According to r2SCAN, a slab model of the (010) surface of MgTiAu$_{4}$ (~9 Å slab cut parallel to {001} of the tetragonal parent structure, with Ag occupying the outermost Au sites) has an average DOS within approximately ±0.2 eV of the Fermi level of 0.707 states/eV per atom.
According to SG4, the (110) facet of HfTaC$_{2}$ [P4/nmm, tetragonal] (11.3 Å thick layer) (remark: doubtful) has an average DOS within approximately ±0.2 eV of the Fermi level of 0.277 states/eV per atom.
At the HSE06 level, the (110) facet of In$_{2}$SbSe [P4/mmm, tetragonal] (14.8 Å thick layer) shows an average DOS within approximately ±0.2 eV of the Fermi level of 0.230 states/eV per atom.
According to HSE06, SrZn$_{2}$In [R3m, rhombohedral] has an average DOS within approximately ±0.2 eV of the Fermi level of 0.360 states/eV per atom and a mean magnitude of the group velocity on the Fermi surface of 7.713 10⁵ m/s.
According to HSE06, the (010) facet of Sc$_{6}$Te$_{3}$SeS$_{2}$ [C2/m, monoclinic] (5.8 Å thick layer) has an average DOS within approximately ±0.2 eV of the Fermi level of 0.481 states/eV per atom.
At the PBEsol level, Zr₄InSiC₂(112̄0) surface [P6̄m2, No. 187] (8.3 Å thick film) shows an average DOS within approximately ±0.2 eV of the Fermi level of 0.666 states/eV per atom.
According to HSE06, the (11-20) facet of CoCu$_{2}$Al$_{3}$ [P3m1, trigonal] (8.2 Å thick layer) has an average DOS within approximately ±0.2 eV of the Fermi level of 0.267 states/eV per atom, a spin polarisation in the vicinity of the Fermi level of -2.89 % and a maximum local spin moment of 1.821 Bohr magnetons.
According to PBEsol, the (100) surface of Bi2CuO4 [I4/mmm] (9.8 Å film) has an average DOS within approximately ±0.2 eV of the Fermi level of 0.316 states/eV per atom.